First-principles data

* Ba₂HgCdTe₄ [I-42m]: HSE06 theoretical min. direct gap 1.76 eV
* Ag₂TeI₆ [Cc]: HSE06 theoretical min. direct gap 2.03 eV
* Mn2TlAsTe [P3m1]: HSE06 theoretical min. direct gap 1.60 eV
* ilmenite-type CuVO₃ [R-3]: HSE06 theoretical min. direct gap 1.48 eV
* PbHgF₄ [I4₁/amd]: HSE06 theoretical min. direct gap 4.08 eV
* Lu2O2(SeO3) [Cmc21]: HSE06 theoretical min. direct gap 5.54 eV
* Pb₂LuNbO₆ [R3]: HSE06 theoretical min. direct gap 4.01 eV
* Hg₆Ge₃S₁₁ [P1]: r2SCAN theoretical min. direct gap 1.70 eV
* CsBiF₆ [Fm-3m]: PBE0 theoretical min. direct gap 6.79 eV, ρ_calc 3.02 g/cc
* BaMg2As2 [I4/mmm]: HSE06 theoretical min. direct gap 1.76 eV
* LiCo₂F₆ [P1]: r2SCAN+U theoretical min. direct gap 1.86 eV
* TlAgW2O8 [P-1]: HSE06 theoretical min. direct gap 1.60 eV